DFT results

* cubic BaTiO3 (Pm-3m), +3.38% shear strain between [001] and [110]: PBEsol0 theoretical lowest direct band-gap energy E<sub>dir</sub> 3.677 eV [lab value: unstrained BaTiO3 (Pm-3m): band gap 3.41 eV (thermal gap from high-temperature equilibrium conductivity (above 600 C), conductivity minimum vs PO2)]
* monoclinic Mg<sub>2</sub>Hg<sub>2</sub>Se<sub>3</sub>Te (Cm, No. 8): PBE CBM effective mass 0.07 m₀